Simulation summary

YInF<sub>4</sub> (No. 15)
functional: DFT (PBEsol)
remark: without LO-TO splitting
highest Γ-point phonon frequency: 527 cm-1

K<sub>4</sub>H<sub>3</sub>F (No. 139), at 3 GPa
functional: DFT (PBEsol)
remark: without LO-TO splitting
highest Γ-point phonon frequency: 732 cm-1